Calculated properties

With DFT-r2SCAN, we obtain for a pair made of a silver substitutional on cadmium and hydrogen in an interstitial position (Ag_Cd–H_i) in Cd1 Te1 (charge 0, atom: Te with 1 Ag at 2.72 Å and 3 Cd at 2.81 to 2.82 Å, 2.7 Å from the defect) a ground-state q_Bader(Te) of -0.53 e and a Δq_Bader(Te) relative to the pristine bulk of 0.07 e.